DFT results

HfNb2Zr3GeSi2 (Amm2, orthorhombic) by HSE06 (remark: doubtful: the cell and its end members may not have kept one structure) → excess enthalpy over a mechanical mixture of P-62m Hf3Zr3GeSi2 and P-62m Nb3Zr3GeSi2 -14.84 meV per atom